First-principles data

## Tl(0001) on SiO2(0001) (quartz structure)
r2SCAN+rVV10 results
interface distance d_int: 3.28 Å

## thorium chromium boride ThCr₂B₆ in Immm, orthorhombic, valence-band holes
HSE06 + spin-orbit coupling results
thermopower at 900 K for a doping level of 1e+18 cm⁻³: 13 μV/K
thermopower at 900 K for a doping level of 1e+19 cm⁻³: 13 μV/K
thermopower at 900 K for a doping level of 1e+20 cm⁻³: 13 μV/K
thermopower at 900 K for a doping level of 1e+21 cm⁻³: 13 μV/K